First-principles data

## orthorhombic HfZr₁₁Al₁₂ (space group Imm2, No. 44)
GGA-PBEsol results
density of states within about 0.4 eV of the Fermi level: 0.811 states/eV per atom

## orthorhombic Y₅Ir₂Ga (space group Fmmm, No. 69)
BEEF-vdW results
density of states within about 0.4 eV of the Fermi level: 0.956 states/eV per atom

## Mg2Fe3P (space group R-3m), In substituting for Mg, 6.25% In
GGA-PBEsol results
remark: not the ground state
density of states within about 0.4 eV of the Fermi level: 0.759 states/eV per atom
spin polarisation near the Fermi level: -36.94 %
net spin moment of the cell: 37.18 μB
largest spin moment on one atom: 1.673 μB

## Ti3CrN4 (space group R-3m), neutral Ti vacancy (site 2 of 2), 32-atom cell
HSE results
density of states within about 0.4 eV of the Fermi level: 0.210 states/eV per atom
spin polarisation near the Fermi level: -21.04 %
net spin moment of the cell: 9.666 μB
largest spin moment on one atom: 2.443 μB

## C15 ZrMo2 (space group Fd-3m), neutral Zr-on-Mo antisite, 24-atom cell
HSEsol results
density of states within about 0.4 eV of the Fermi level: 0.461 states/eV per atom

## trigonal ScCu₈Sn₃ (space group P3m1, No. 156), neutral tin-on-copper antisite (SnCu) (site 2 of 4), calculated in a cell of 36 atoms
GGA-PBEsol results
density of states within about 0.4 eV of the Fermi level: 0.369 states/eV per atom

## rhombohedral BaCa₂LaAg₄ (space group R3̄m, No. 166), neutral lanthanum-on-calcium antisite (LaCa), calculated in a cell of 32 atoms
HSEsol results
density of states within about 0.4 eV of the Fermi level: 0.610 states/eV per atom

## tetragonal V₂Ir₉Zn (space group P4/mmm, No. 123)
r2SCAN+SOC results
density of states within about 0.4 eV of the Fermi level: 0.742 states/eV per atom